Simulation summary

amorphous Si3N4 with surface densities of 4.3 NH2 and 4.3 NH per nm², MoO2Cl2 adsorbed on a full inhibitor layer of trichloro(propyl)silane (bound by Si(nPr)Cl3 + H* → SiC3H7Cl2* + HCl; 2.6 per nm²), less one molecule per cell,, cell footprint 1.16 nm², gas pressure set to 10 Pa by transition-state theory on rev-vdW-DF2//r2SCAN+rVV10 (remark: not checked against measurements; one patch of a glass that a learned potential made; the slab has a lower form; with estimated vibrations) -> log10(equilibrium coverage) of the molecularly adsorbed species at 400 °C, as a fraction of sites and with reactions neglected -9.8
amorphous SiO2 surface with an OH density of 4.1 nm⁻², SiHCl3 adsorbed, cell footprint 1.45 nm², gas pressure set to 10 Pa by transition-state theory on HSE06-D3(BJ)//r2SCAN+rVV10 (remark: not checked against measurements; one patch of a glass that a learned potential made; the slab has a lower form) -> log10(equilibrium coverage) of the molecularly adsorbed species at 250 °C, as a fraction of sites and with reactions neglected -5.3